{"formula": "Ti₈C₃N₄", "sg": "C2/m", "xc": "r2SCAN+rVV10", "modulus of rigidity (G) [GPa]": 185, "elastic modulus (E) [GPa]": 449}